Within HISS, substitutional F at the O site in amorphous InGaZnO4 (O site, original bond lengths Ga–O 1.85 Å, Zn–O 2.05 Å, In–O 2.16 and 2.55 Å) (remark: a learned potential made the glass; not checked against measurements; one site in one model) is found to have a transition level below conduction band (+1/-1) of -0.50 eV.